When NiSeO3 (space group Pnma, no. 62) (-4.5% biaxial strain in the (001) plane, other dimensions held) is calculated with PBEsol+DMFT (remark: not the ground state), the largest lasting moment of a d shell in the paramagnet is 1.870 μB and the largest instantaneous moment of a d shell is 1.907 μB.
When ReV2S3Se3 (space group Cm, no. 8) (on the lattice of Mo2ReS3Se3) is calculated with PBEsol+DMFT, the largest lasting moment of a d shell in the paramagnet is 0.407 μB, the largest instantaneous moment of a d shell is 1.827 μB and the mass enhancement of the quasiparticles is 1.433.
We ran PBEsol+DMFT on PdCaCl4 (space group I4/mcm, no. 140) (on the lattice of CaCuCl4) and found that its largest lasting moment of a d shell in the paramagnet is 0.042 μB and its largest instantaneous moment of a d shell is 0.805 μB.
When RuGe4 (space group P3_121, no. 152) is calculated with PBEsol+DMFT, the largest lasting moment of a d shell in the paramagnet is 0.034 μB, the largest instantaneous moment of a d shell is 1.430 μB and the mass enhancement of the quasiparticles is 1.035.
We ran PBEsol+DMFT on D019 GaFe3 (+3% biaxial strain in the (0001) plane, other dimensions held) and found that its largest lasting moment of a d shell in the paramagnet is 1.668 μB, its largest instantaneous moment of a d shell is 2.289 μB and its mass enhancement of the quasiparticles is 4.370.
We ran PBEsol+DMFT on FeSb2O6 (space group P42/mnm) and found that its largest lasting moment of a d shell in the paramagnet is 3.833 μB and its largest instantaneous moment of a d shell is 3.861 μB.
When CuMnYAs2 (space group I-4m2, no. 119) (on the lattice of YMnCuP2) is calculated with PBEsol+DMFT, the largest lasting moment of a d shell in the paramagnet is 1.746 μB and the largest instantaneous moment of a d shell is 2.394 μB.
We ran PBEsol+DMFT on Pt7Cr (space group I4/mmm, no. 139) (-1.5% uniaxial strain along [001]) and found that its largest lasting moment of a d shell in the paramagnet is 3.333 μB and its largest instantaneous moment of a d shell is 3.616 μB.
We ran PBEsol+DMFT on Fe2P2O7 (space group C2/m, no. 12) (+1% uniaxial strain along [010]) and found that its largest lasting moment of a d shell in the paramagnet is 3.876 μB and its largest instantaneous moment of a d shell is 3.893 μB.
We ran PBEsol+DMFT on Co2HfSi2 (space group I4/mmm) and found that its largest lasting moment of a d shell in the paramagnet is 0.127 μB, its largest instantaneous moment of a d shell is 1.347 μB and its mass enhancement of the quasiparticles is 1.240.
We ran PBEsol+DMFT on Ti2SiPTe2 (space group P-4m2, no. 115) and found that its largest lasting moment of a d shell in the paramagnet is 0.094 μB, its largest instantaneous moment of a d shell is 1.611 μB and its mass enhancement of the quasiparticles is 1.126.
When GaCo2Mn4Si (space group P-4m2, no. 115) (+1.2% biaxial strain in the (001) plane) is calculated with PBEsol+DMFT, the largest lasting moment of a d shell in the paramagnet is 2.733 μB and the largest instantaneous moment of a d shell is 3.081 μB.
We ran PBEsol+DMFT on RhSn2 (space group Fm-3m) and found that its largest lasting moment of a d shell in the paramagnet is 0.028 μB, its largest instantaneous moment of a d shell is 1.108 μB and its mass enhancement of the quasiparticles is 1.029.
We ran PBEsol+DMFT on PtNi5Co4 (space group Amm2, no. 38) and found that its largest lasting moment of a d shell in the paramagnet is 1.165 μB, its largest instantaneous moment of a d shell is 1.724 μB and its mass enhancement of the quasiparticles is 2.579.
When V5MnNi4 (space group P4/mmm) is calculated with PBEsol+DMFT, the largest lasting moment of a d shell in the paramagnet is 1.807 μB, the largest instantaneous moment of a d shell is 2.669 μB and the mass enhancement of the quasiparticles is 2.053.
When FeRh4 (space group R-3m, no. 166) (at 8 GPa) is calculated with PBEsol+DMFT, the largest lasting moment of a d shell in the paramagnet is 1.976 μB, the largest instantaneous moment of a d shell is 2.531 μB and the mass enhancement of the quasiparticles is 2.438.
We ran PBEsol+DMFT on shandite-type In2Ni3Se2 and found that its largest lasting moment of a d shell in the paramagnet is 0.073 μB, its largest instantaneous moment of a d shell is 0.981 μB and its mass enhancement of the quasiparticles is 1.306.
We ran PBEsol+DMFT on LaLu2Co2B2O3 (space group I4/mmm) and found that its largest lasting moment of a d shell in the paramagnet is 0.057 μB, its largest instantaneous moment of a d shell is 1.342 μB and its mass enhancement of the quasiparticles is 1.096.
When C4H16Cl4FeN2 (space group P2_1/c, no. 14) is calculated with PBEsol+DMFT, the largest lasting moment of a d shell in the paramagnet is 3.858 μB and the largest instantaneous moment of a d shell is 3.877 μB.
When MnFe3Co2Pt4 (space group Pmm2) is calculated with PBEsol+DMFT, the largest lasting moment of a d shell in the paramagnet is 3.393 μB and the largest instantaneous moment of a d shell is 3.604 μB.
When NiPt2Fe3Mn2 (space group Pmm2, no. 25) (at 6 GPa) is calculated with PBEsol+DMFT (remark: not the ground state), the largest lasting moment of a d shell in the paramagnet is 3.620 μB and the largest instantaneous moment of a d shell is 3.775 μB.
We ran PBEsol+DMFT on Ir3Co (space group I4/mmm, no. 139) (on the lattice of CoPt3) and found that its largest lasting moment of a d shell in the paramagnet is 0.671 μB, its largest instantaneous moment of a d shell is 1.631 μB and its mass enhancement of the quasiparticles is 1.457.
When Al4CuCo3 (space group P4/mmm, no. 123) is calculated with PBEsol+DMFT, the largest lasting moment of a d shell in the paramagnet is 0.168 μB, the largest instantaneous moment of a d shell is 1.315 μB and the mass enhancement of the quasiparticles is 1.358.
We ran PBEsol+DMFT on TaNi2Si2 (space group I4/mmm) and found that its largest lasting moment of a d shell in the paramagnet is 0.038 μB, its largest instantaneous moment of a d shell is 0.944 μB and its mass enhancement of the quasiparticles is 1.104.
When Fe13Ge3 (space group Pm-3m) (-3% uniaxial strain along [111]) is calculated with PBEsol+DMFT, the largest lasting moment of a d shell in the paramagnet is 2.282 μB and the largest instantaneous moment of a d shell is 2.554 μB.
When Pt5Co2Fe (space group Cm, no. 8) is calculated with PBEsol+DMFT, the largest lasting moment of a d shell in the paramagnet is 2.813 μB and the largest instantaneous moment of a d shell is 2.979 μB.
When VTiB2 (space group Amm2, no. 38) is calculated with PBEsol+DMFT, the largest lasting moment of a d shell in the paramagnet is 0.165 μB, the largest instantaneous moment of a d shell is 1.798 μB and the mass enhancement of the quasiparticles is 1.184.
When SnCo4Sc5 (space group P4/mmm, no. 123) is calculated with PBEsol+DMFT, the largest lasting moment of a d shell in the paramagnet is 0.228 μB, the largest instantaneous moment of a d shell is 1.423 μB and the mass enhancement of the quasiparticles is 1.322.
We ran PBEsol+DMFT on CrNi2Te4 (space group C2/m) and found that its largest lasting moment of a d shell in the paramagnet is 2.794 μB and its largest instantaneous moment of a d shell is 3.166 μB.
When RuPt (space group R-3m, no. 166) is calculated with PBEsol+DMFT, the largest lasting moment of a d shell in the paramagnet is 0.248 μB, the largest instantaneous moment of a d shell is 1.620 μB and the mass enhancement of the quasiparticles is 1.183.
We ran PBEsol+DMFT on TiCo6Al6 (space group Immm) (-2% biaxial strain in the (001) plane) and found that its largest lasting moment of a d shell in the paramagnet is 0.398 μB, its largest instantaneous moment of a d shell is 1.677 μB and its mass enhancement of the quasiparticles is 1.514.
When CoRu2Cu (space group P4/mmm) is calculated with PBEsol+DMFT, the largest lasting moment of a d shell in the paramagnet is 0.533 μB, the largest instantaneous moment of a d shell is 1.600 μB and the mass enhancement of the quasiparticles is 1.575.